La2Ni3RuAs4 (P-4m2) was studied in r2SCAN, where its mean Bader charge (La) equals 1.56 e, its mean Bader charge (Ni) equals -0.12 e, its mean Bader charge (Ru) equals -0.37 e and its mean Bader charge (As) equals -0.59 e.
Ca5P8 (#12) was studied in r2SCAN, where its mean Bader charge (Ca) equals 1.46 e and its mean Bader charge (P) equals -0.91 e.
PaIrAl (#189) was studied in r2SCAN, where its unscreened plasma energy of free electrons equals 2.34 eV, its least unscreened plasma energy over polarisations equals 1.92 eV, its lowest plasmon equals 16.50 eV, its sunlight absorbed by an opaque piece equals 47 %, its daylight through a 10 nm film equals 23 % and its width of hyperbolic range equals 0.00 eV.
Sr2ZrIr4Ge3 (#115) was studied in r2SCAN (remark: metallic, and in good metals electrons carry most of the heat), where its bulk over shear modulus equals 2.29, its longitudinal sound speed equals 4.38 km/s, its transverse sound speed equals 2.30 km/s, its mean sound speed equals 2.57 km/s, its Debye temperature equals 284 K and its minimum lattice thermal conductivity equals 0.69 W/(m K).
Within r2SCAN, MnNi2Ir6 (#2) is found to have a states at the Fermi level of 0.88 per eV per atom.
Within r2SCAN, MgHf3Zr2N6 (C2/m) is found to have a plasma frequency of 4.23 eV, a rms Fermi velocity of 6.59 ×10⁵ m/s, a resistivity times mean free path of 19.3 ×10⁻¹⁶ Ω m², a lowest plasma frequency of 3.33 eV, a highest plasma frequency of 5.09 eV and a resistivity times mean free path along best axis of 14.1 ×10⁻¹⁶ Ω m².
Within r2SCAN, Ba2AgO4 (I4/mmm) is found to have a formation energy of -1.77 eV per atom.
C18H15Br2NO2 (#7) was studied in r2SCAN+rVV10, where its field gradient Vzz (N) equals -7.09 ×10²¹ V/m², its field gradient's asymmetry (N) equals 0.43, its quadrupole coupling size (N) equals 3.50 MHz and its highest NQR line (N) equals 3.00 MHz.
K2PbCoCl6 (#2) was studied in r2SCAN+U+rVV10, where its volume equals 27.2 Å³ per atom.
LaGdTl6 (#123) was studied in r2SCAN, where its mean Bader basin volume (La) equals 24.1 Å³, its mean Bader basin volume (Gd) equals 20.5 Å³ and its mean Bader basin volume (Tl) equals 29.6 Å³.
(XeF2)(IF5) (#87) was studied in r2SCAN+rVV10, where its gap slope with pressure equals -94.5 meV/GPa, its calculated gap slope with log volume equals 1.66 eV, its calculated least direct gap slope with log volume equals 1.39 eV and its hydrostatic bulk modulus equals 17.5 GPa.
Sc2RuGa3 (#194) was studied in r2SCAN, where its calculated band gap equals 0.00 eV.
As measured, FeO(OH) (β, I4/m) has a Curie-Weiss temperature of -640 K. lepidocrocite (FeO(OH)) (#36) was studied in r2SCAN+U+rVV10, where its Curie Weiss temperature equals -456 K.
Within r2SCAN+rVV10, Ga2Te3 (#12) is found to have a hole density of states mass of 2.4 m_e, an effective density of valence states at 300 K of 9.4e+19 per cm³ and a distance to the next valence band of 0.00 eV.
Co2NiRh3 (Cmmm) was studied in r2SCAN, where its electrons per atom (filled shells, Co 3d) equals 7.6, its band centre from the Fermi level (filled shells, Co 3d) equals -2.98 eV, its electrons per atom (filled shells, Ni 3d) equals 8.7, its band centre from the Fermi level (filled shells, Ni 3d) equals -2.11 eV, its electrons per atom (filled shells, Rh 4d) equals 8.3 and its band centre from the Fermi level (filled shells, Rh 4d) equals -2.95 eV.
Within r2SCAN+rVV10, CsTl2CaCl5 (Immm) is found to have a formation energy of -1.98 eV per atom.